Simulation summary

When an O atom (bonded to 1 Ga and 3 Zn; 3.60 Å from the defect) at an O vacancy holding two H (charge 0; as two H on metals; the missing O was bonded to 1 Ga and 3 Zn; nearest metals Zn at 1.7 Å, Zn at 1.9 Å, Zn at 2.5 Å, Ga at 3.1 Å and In at 3.4 Å) in amorphous InGaZnO4 is calculated with r²SCAN (remark: not checked against measurements; a learned potential made the glass; with the core hole its sign may differ), the O 1s BE shift (initial state only) vs. mean O BE of the defect-free film is 0.11 eV and the initial-state O 1s core-level binding energy shift relative to the same atom in the defect-free structure is -0.09 eV.

When a Cl atom (in a molecule with no bond to the surface; bonded to Si; one of 6 alike) of intact adsorbed Si2Cl6 on a-SiO2 with OH coverage of 4.1 nm⁻² (surface concentration Γ = 0.69 nm⁻²) is calculated with r²SCAN on r²SCAN+rVV10 geometries (remark: one small patch, and a learned potential made the glass; the surface is metastable, as it has a lower form), the ground-state QTAIM charge of Cl is -0.72 e, the final-state partial charge on Cl from Bader analysis, including the charge of the core hole is 0.02 e, the number of electrons gained by the adsorbate on core-hole formation from Bader analysis, which overestimates the charge transfer is 0.04 and the initial-state Cl 2p3/2 CLS range over like atoms (max − min) is 0.46 eV.

When the reaction [C4H4N]* + Hf(NMe2)4 → NMe2* + [C4H4N]Hf(NMe2)3 (Hf(NMe2)4 = tetrakis(dimethylamido)hafnium) at a full inhibitor layer of pyrrole (bound by pyrrole + OH* → C4H4N* + H2O; 3.3 per nm²), less one molecule per cell, on amorphous HfO2 with 6.7×10¹⁴ OH/cm² (1.19 nm² supercell, gas pressure 10 Pa) is calculated with transition-state theory on HSE06-D3(BJ)//r²SCAN+rVV10 (remark: not checked against measurements; from a constrained structure, not a true saddle; one patch of a glass that a learned potential made; the products lie above the transition state; with estimated vibrations), the common logarithm of the net per-site reaction rate in s⁻¹ at 150 °C, competition from other reactions ignored is -4.8, the common logarithm of the net per-site reaction rate in s⁻¹ at 250 °C, competition from other reactions ignored is -4.9 and the common logarithm of the net per-site reaction rate in s⁻¹ at 350 °C, competition from other reactions ignored is -5.3.

When Mg on B's site in cubic BAs in F-43m (charge -1, no free-carrier scattering, 1e20 defects/cm³) is calculated with r²SCAN + T-matrix and Boltzmann transport (remark: this method missed its lab check on dopants that give free carriers), the lattice contribution to the thermal conductivity at 200 K is 175 W/m·K, the lattice contribution to the thermal conductivity at 400 K is 109 W/m·K and the lattice contribution to the thermal conductivity at 600 K is 86.8 W/m·K.

When a 2-atom Pt cluster on hydroxylated α-Al2O3(0001), with 15.3 bridging OH per nm² (putative global minimum, unreacted with the surface) is calculated with rev-vdW-DF2 (remark: the same calculation in r2SCAN+rVV10 missed its lab check; the program warned about an electronic state), the cluster binding energy per atom with respect to atoms in vacuum (> 0 if bound) is 2.85 eV.

When a C atom (in C4H10AlO; bonded to 3 H and C; one of 2 alike) of the adsorbed product of the step N-H* + AlMe2(OiPr) → N-AlMe(OiPr)* + CH4 on β-Si3N4(0001) surface with 6.0 NH2 and 6.0 NH groups per nm² (surface concentration Γ = 0.67 nm⁻²) is calculated with HSE06 ΔSCF on r²SCAN+rVV10 geometries (remark: its lab check passed, but had no case like this; the product may have lower forms), the C 1s binding energy (referenced to the vacuum level of the adsorbate-free surface, calibrated to one measured line) is 288.72 eV.

When tris(tert-butoxy)(hydroxy)silane adsorbed on clean Mo(110) surface (1.12 nm² supercell) is calculated with transition-state theory on optB88-vdW//r²SCAN+rVV10 (remark: not checked against measurements; crowded by its periodic images; the adsorbed molecule has a nearly broken bond), the Arrhenius activation energy of molecular desorption at 250 °C is 1.74 eV, the 150 °C rate constant for desorption as the intact molecule, as log10(k/s⁻¹) is -0.2, the 250 °C rate constant for desorption as the intact molecule, as log10(k/s⁻¹) is 3.8, the 350 °C rate constant for desorption as the intact molecule, as log10(k/s⁻¹) is 6.4 and the 450 °C rate constant for desorption as the intact molecule, as log10(k/s⁻¹) is 8.3.

We ran transition-state theory on PBEsol on Ru/Ru(0001), single adatom at a B-type step (remark: the same calculation in r2SCAN+rVV10 missed its lab check on barriers; functionals disagree on its spin) and found that its per-path rate constant for hopping along the foot of the step at 25 °C is 5.1 s⁻¹, its per-path rate constant for hopping along the foot of the step at 100 °C is 1000 s⁻¹, its per-path rate constant for hopping along the foot of the step at 250 °C is 410000 s⁻¹ and its per-path rate constant for hopping along the foot of the step at 400 °C is 1.2e+07 s⁻¹.

We ran r²SCAN on a Zn atom (bonded to 4 O; 2.73 Å from the defect) at interstitial H (charge +1; as a hydroxyl; nearest metals Zn at 2.5 Å, Zn at 2.7 Å, Ga at 2.8 Å, In at 2.8 Å and In at 2.9 Å) in a-InGaZnO (In:Ga:Zn = 2:2:1) (remark: not checked against measurements; a learned potential made the glass; without the cell's charged background, about 0.2 eV higher per unit of positive charge; with the core hole its sign may differ) and found that its Zn 1s BE shift (initial state only) vs. mean Zn BE of the defect-free film is -0.33 eV and its initial-state Zn 1s core-level binding energy shift relative to the same atom in the defect-free structure is 0.19 eV.

We ran ωB97X-D3(BJ) on gaseous CHBr2⁻ (singlet, anion of: dibromomethyl radical) and found that its harmonic vibrational frequency of mode 1 of 6 (ascending order) is 149 cm^-1, its harmonic vibrational frequency of mode 2 of 6 (ascending order) is 460 cm^-1, its harmonic vibrational frequency of mode 3 of 6 (ascending order) is 473 cm^-1, its harmonic vibrational frequency of mode 4 of 6 (ascending order) is 996 cm^-1, its harmonic vibrational frequency of mode 5 of 6 (ascending order) is 1172 cm^-1 and its harmonic vibrational frequency of mode 6 of 6 (ascending order) is 3003 cm^-1.

When the reaction SiF* → F* + Si* on Si-terminated MnP-type RhSi(011) (axes b < a < c) is calculated with rev-vdW-DF2 (remark: not checked against measurements), the reaction energy for separately adsorbed reactants and products is -0.32 eV.

We ran r²SCAN on Al on Si's site in HfSiO4 in I41/amd (charge -1) and found that its mean QTAIM charge q(O) of 4 atoms 1.7 Å from the centre of the defect is -1.42 e, its mean QTAIM charge q(Hf) of 2 atoms 3.0 Å from the centre of the defect is 2.73 e, its mean QTAIM charge q(O) of 4 atoms 3.3 Å from the centre of the defect is -1.48 e, its mean QTAIM charge q(O) of 5 atoms 3.5 Å from the centre of the defect is -1.49 e, its mean QTAIM charge q(Hf) of 2 atoms 3.6 Å from the centre of the defect is 2.72 e and its Bader charge on a single Si atom at 3.6 Å from the defect centre is 3.19 e.